DFT results

- Pt4TiSe5Te5 (P3m1), point defect V_Te× (site 3 of 5), 45-atom simulation cell: r²SCAN+D3(BJ) density of states within about 0.4 eV of the Fermi level 0.354 states/eV per atom, spin polarisation near the Fermi level 9.78 %, largest spin moment on one atom 0.136 μB
- Hf3BSe3 (P21/m): TM density of states within about 0.4 eV of the Fermi level 0.243 states/eV per atom
- CdO (Fm-3m), point defect Sc_Cd, sublattice concentration 1/16: TASK density of states within about 0.4 eV of the Fermi level 0.039 states/eV per atom
- VMoSe4 (Pmma): rev-vdW-DF2 density of states within about 0.4 eV of the Fermi level 0.610 states/eV per atom
- La6Ge3I5 (P-1), neutral I vacancy (site 1 of 3), 28-atom cell: DFT (LDA) density of states within about 0.4 eV of the Fermi level 0.345 states/eV per atom
- Ti8C4O3 (C2/m): HISS density of states within about 0.4 eV of the Fermi level 0.304 states/eV per atom
- Zn2AgSr3Ba3 (P31m), point defect Hg_Zn, sublattice concentration 1/6: DFT-HSE06 density of states within about 0.4 eV of the Fermi level 1.064 states/eV per atom
- Mo5V3N8 (P2/m), point defect v_N× (site 3 of 4), 32-atom simulation cell: r²SCAN+SOC density of states within about 0.4 eV of the Fermi level 0.392 states/eV per atom